DFT results

- (1 1 0) ZnMg<sub>2</sub>S<sub>2</sub>Se surface (No. 36), 18.0 Å film: SCAN+rVV10 E<sub>vac</sub> − E<sub>VBM</sub> 6.7 eV
- RbAgC2 (P4/mmm), (110) surface, 9.5 Å film: DFT-r2SCAN E<sub>vac</sub> − E<sub>VBM</sub> 5.0 eV